Simulation summary

[DD-r2SCANH] β-lithium metatitanate (C2/c): excess of the least direct gap over the band gap by DD-r2SCANH = 0.20 eV
[r2SCAN+U] monoclinic Fe6O5Cl8 (C2/m): volume = 21.2 Å³ per atom
[r²SCAN] rhombohedral Mn3B (R-3m): largest atomic moment = 3.56 μB, magnetisation = 0.00 T, size of the spin polarisation at Fermi level = 0.0 %, lead of parallel spins over the best other order = -171 meV per magnetic atom
[r²SCAN] tetragonal W2NiIr4Ga (P4/mmm): volume = 14.1 Å³ per atom
[PBE] Cs2AuSb (Fm-3m): density = 5.20 g/cm³, energy above competing phases = 519 meV/atom, cohesive energy = 1.79 eV/atom, states at Fermi level = 1.17 per eV per atom
[r²SCAN] CeFe3Si2 (P6/mmm), no spin: energy of formation = -0.16 eV per atom
[DD-RSH-CAM] orthorhombic K2P3 (Fmmm): calculated excess of the least direct gap over the band gap by DD-RSH-CAM = 0.00 eV
[r²SCAN] RuIr2B2 (R3m), no spin: shear modulus = 99 GPa, Young's modulus = 268 GPa